Calculated properties

transition-state theory on PBE0-D3(BJ) gives the gas-phase reaction ZnMe(NHEt) → ZnMe(NH2) + C2H4 (remark: not checked against measurements) a base-10 logarithm of the high-pressure limiting rate constant (in s⁻¹) at 200 °C of -14.9, a base-10 logarithm of the high-pressure limiting rate constant (in s⁻¹) at 300 °C of -9.9 and a base-10 logarithm of the high-pressure limiting rate constant (in s⁻¹) at 400 °C of -6.4.
r2SCAN ΔSCF gives an In atom (neighbours O at 2.09, 2.13, 2.18, 2.25 and 2.32 Å; nearest metal Zn at 3.34 Å; 2.73 Å from the defect) at an O vacancy (charge +2; the missing O was bonded to 4 In and 1 Zn; nearest metals Zn at 2.2 Å, In at 2.5 Å, In at 2.6 Å, In at 2.7 Å and In at 2.8 Å) in amorphous In-Zn oxide (In:Zn = 5:1) (remark: not checked against measurements; a learned potential made the glass; without the cell's charged background, about 0.2 eV higher per unit of positive charge) an In 3d XPS binding energy shift vs. the mean over In atoms in the defect-free film of 0.46 eV.
RPBE gives a Si dangling-bond defect (nearest neighbors: two O, one Si) near the Si0.75Ge0.25(110)/SiO2 interface with the Si0.75Ge0.25 epitaxially strained to Si (1.4 Å into the amorphous SiO2 from interface 1, total charge 0, reaction: Si-H + H′2 → Si-H′ + HH′) (remark: one path at one site in one model; the same calculation in HSE06 missed its lab check) an energy of the initial state with respect to a lone neutral passivated site and a free H2 molecule of 0.87 eV, an energy at the top of the reaction barrier, taking the isolated uncharged passivated site plus H2 in vacuum as zero of 2.68 eV and a product-state energy referenced to the isolated neutral passivated defect and gaseous H2 of 0.28 eV.
RPBE gives the Σ3 (110) twist grain boundary in rock-salt ZrN (remark: not checked against measurements) a work of separation into two free surfaces of 2.33 J/m2.
HSE predicts that a C monovacancy paired with a Si monovacancy in 4H-carborundum (4H polytype, charge -1, spin 1/2, on the quasi-cubic site of C and the quasi-cubic site of Si, about Cs symmetry, nucleus: Si with 4 C at 1.82 to 1.90 Å, 1.82 Å from the atom with the most spin, mean of 2 alike) (remark: the isotropic part lacks core polarization) has a weakest principal silicon-29 hyperfine coupling of 30.1 MHz, a ²⁹Si principal hyperfine coupling constant (intermediate in magnitude) of 31.0 MHz and a ²⁹Si principal hyperfine coupling constant of largest magnitude of 32.9 MHz.
ωB97M-V//ωB97X-D3(BJ) predicts that gaseous WO(OMe) (name: methoxooxotungsten) (remark: the doublet is spin-contaminated, so the true gap may differ much) has an electronic energy difference E(doublet) − E(quartet) of 0.30 eV.
RPBE//rev-vdW-DF2 gives the decomposition of surface-bound HCOOH to surface-bound HCOO and H on Mo(110) with 10.7 coadsorbed O atoms per nm² (1.12 nm² surface supercell) (remark: the layer has a lower arrangement that the search missed; counts from the reactant's rearranged layer; the top may be too high, as its layer is in a higher form than the reactant's) a transition-state destabilisation relative to the clean surface, both energies referenced to the gas (positive = less stable) of 0.97 eV.
r2SCAN+rVV10 gives the ligand transfer F* + SiCl4 → Cl* + SiFCl3, which hands Cl to a top Hf atom (originally bonded to 6 F) on HfOF2 in the amorphous phase (surface unit cell of 1.39 nm²) (remark: one site of one small amorphous model) a Cl-Hf separation at the saddle point (bond formed in the reaction) of 2.59 Å, a Si-F separation at the saddle point (bond formed in the reaction) of 1.75 Å, a Si-Cl separation at the saddle point (bond broken in the reaction) of 2.29 Å, a F-Hf interatomic distance at the saddle point, shorter of two bonds the reaction breaks of 2.21 Å, a F-Hf interatomic distance at the saddle point, longer of two bonds the reaction breaks of 3.85 Å and an ω_imag at the TS, lower bound on its absolute value of 59 cm-1.
LAK on r2SCAN geometries predicts that an O atom (neighbours Zn at 1.89 Å (which has 3 O), Zn at 1.91 Å (4 O), In at 2.03 Å (4 O); 3.22 Å from the defect) at an O vacancy (charge +1; the missing O was bonded to 1 In and 3 Zn; nearest metals Zn at 1.3 Å, Zn at 1.7 Å, Zn at 2.3 Å, In at 2.6 Å and Zn at 3.3 Å) in amorphous indium zinc oxide with an atomic In:Zn ratio of 1:5 (remark: not checked against measurements; a learned potential made the glass; it may ionize in a larger cell; this form is never the stable one in HSE06) has an isotropic hyperfine interaction constant of the ¹⁷O nucleus of -22.1 MHz, a principal ¹⁷O HFCC (smallest in magnitude) of -14.6 MHz, an intermediate-magnitude principal component of the oxygen-17 hyperfine interaction of -15.1 MHz and a principal ¹⁷O HFCC (largest in magnitude) of -36.6 MHz.
GGA-PBEsol gives the polar o-phase of ZrO2 (Pca2₁) (coherently strained (011) film, +1% biaxial, single ferroelectric domain, 1-axis long, 3-axis parallel to the fluorite-referenced polarization) (remark: not checked against measurements) an elastic constant C11 of 329 GPa, an elastic constant C22 of 360 GPa, an elastic constant C33 of 355 GPa, an elastic constant C23 of 117 GPa, an elastic constant C13 of 96 GPa and an elastic constant C12 of 126 GPa.
harmonic transition-state theory on rev-vdW-DF2 gives Al(CH3CH(CH2)CH3)2(Me-amd)* → Al(CH3CH(CH2)CH3)(Me-amd)* + CH3CH(CH2)CH3* on the Al/Ir-terminated IrAl(110) surface (Me-amd: N,N'-dimethylacetamidinate) (remark: this method missed its lab check on barriers) a log10 of the forward rate constant in s⁻¹ at 200 °C of 10.1, a log10 of the forward rate constant in s⁻¹ at 300 °C of 10.6, a log10 of the forward rate constant in s⁻¹ at 400 °C of 11.0, a log10 k_b (s⁻¹ per site, unit coverages) at 300 °C of 3.5 and a log10 of the probability of reaction per surface impingement from the gas at 300 °C of 0.0.
ωB97M-V with measured sublimation enthalpies predicts that the reaction W(CO)6(g) → W(s) + 6 CO(g) (remark: this method missed its lab check) has a 298 K reaction enthalpy of 2.24 eV.
HSE gives LaNi2Al3 [Cmcm] (r2SCAN structure, axes c < b < a) a ballistic conductance per unit area across the (111) plane of 0.358 ×10¹⁵ S/m².
RPBE//rev-vdW-DF2 gives Ru(dmpd)2 adsorbed on Ru(0001) (dmpd: 2,4-dimethylpentadienyl) (remark: the same calculation in rev-vdW-DF2 missed its lab check) a ΔE_ads (negative for stable adsorption) of 0.91 eV and a formation energy with Ru(s), CH4(g) and H2(g) as reference states of 17.15 eV.
vdW-DF2 predicts that Me2NH on bare Ir(111) (adsorbed without dissociation, 0.98/nm²) has a shortest interfacial N-Ir bond, adsorbate N to substrate Ir of 2.30 Å.
rev-vdW-DF2//r2SCAN+rVV10 gives the reaction Cl* + H* → HCl(g) (recombinative desorption) at facing atoms of two dimer rows (Si-Cl and Si-H) on otherwise hydrogen-covered silicon (001)-(2×1) surface (surface cell area 2.36 nm²) (remark: not checked against measurements) an energy of reaction to the separated products of 3.15 eV.
ωB97X-D3(BJ) gives gaseous AlEt3⁺ (doublet, cation of: triethylaluminium) a q_Hirshfeld(Al) of 0.69 e, a least positive Hirshfeld charge on one ethyl ligand of -0.02 e, a most positive Hirshfeld charge on one ethyl ligand of 0.35 e, a Hirshfeld N_α − N_β for the Al atom of 0.12, a lowest Hirshfeld spin population on one ethyl ligand of 0.07 and a highest Hirshfeld spin population on one ethyl ligand of 0.75.
r²SCAN predicts that a Zn atom (with a share of the trapped electrons; neighbours O at 1.94 and 2.04 Å; nearest metal Zn at 2.33 Å; 2.61 Å from the defect) at interstitial H (charge -1; as a hydroxyl; nearest metals Zn at 2.4 Å, Zn at 2.5 Å, Zn at 2.6 Å, Zn at 2.8 Å and Ga at 2.8 Å) in amorphous gallium zinc oxide with an atomic Ga:Zn ratio of 2:1 (remark: not checked against measurements; a learned potential made the glass; metals trap two of the electrons, and in HSE06 such forms are almost never as stable as charge +1; includes a lasting rearrangement of the glass; without the cell's charged background, about 0.2 eV higher per unit of positive charge; with the core hole its sign may differ) has an initial-state Zn 1s core-level shift (CLS) from the mean Zn binding energy in the defect-free film of 0.52 eV and a ΔE_B(Zn 1s, initial state) with respect to the same site in the defect-free cell of 0.54 eV.
r²SCAN gives an O atom (bonded to 3 In and 1 Ga; 2.87 Å from the defect) at an O vacancy holding one H (charge +1; as H on metal; the missing O was bonded to 2 In and 1 Ga; nearest metals Ga at 2.0 Å, In at 2.4 Å, In at 2.7 Å, In at 3.1 Å and In at 3.3 Å) in amorphous In-Ga-Zn-O (In:Ga:Zn = 10:1:1) (remark: such values missed their lab check; a learned potential made the glass) an electric quadrupole coupling constant C_Q of the O-17 nucleus of -2.35 MHz and a η_Q of 0.75.
B2GP-PLYP-D3(BJ)//ωB97X-D3(BJ) gives the gas-phase dissociative electron attachment e⁻ + SnMe(NMe2)2 → Sn(NMe2)2 + CH3⁻ (remark: not checked against measurements) a thermochemical onset at 0 K of 0.87 eV.
transition-state theory on ωB97M-V//r2SCAN+rVV10 gives MoOCl4 adsorbed on a-SiO2 with a Si-CH3 coverage of 4.1 nm⁻² (1.45 nm² surface unit cell) (remark: not checked against measurements; one patch of a glass that a learned potential made; the slab may have a lower form) an Arrhenius E_a for molecular desorption at 250 °C of 0.55 eV, a log10 of the rate coefficient for molecular desorption in s⁻¹ at 150 °C of 10.2, a log10 of the rate coefficient for molecular desorption in s⁻¹ at 250 °C of 11.5, a log10 of the rate coefficient for molecular desorption in s⁻¹ at 350 °C of 12.4 and a log10 of the rate coefficient for molecular desorption in s⁻¹ at 450 °C of 12.9.
ωB97X-D3(BJ) gives the reactant complex of the gas-phase reaction Si(CH3)3(OCH3) + HOSiH2OSiH2OH → Si(CH3)3(OSiH2OSiH2OH) + CH3OH (singlet; second reactant: a molecular model of a pair of neighbouring silanols; surface modeled: silica) a S − S(separated reactants) at 298 K and 1 bar of -185.3 J/(mol K) and a Hirshfeld fragment charge (first reactant) of 0.18 e.
r2SCAN on r2SCAN+rVV10 geometries predicts that intact adsorbed SiMe3Cl on OH-terminated m-HfO2(-111) (terminal OH: 2.3 nm⁻², bridging OH: 2.3 nm⁻²) (0.76 nm⁻² coverage) (remark: at best metastable, as a reacted form is lower) has an E_vac(with adsorbate) − E_vac(without adsorbate) of -0.67 eV.
PBE0-D3(BJ)//ωB97X-D3(BJ) predicts that gaseous TiCp(NH2) (name: amido(cyclopentadienyl)titanium) (remark: not checked against measurements; a ground state's spin is unsure; more diffuse functions might bind the anion more; the ion is at best metastable) has an EA_adiab of 0.00 eV and a vertical photodetachment energy of the anion of 0.10 eV.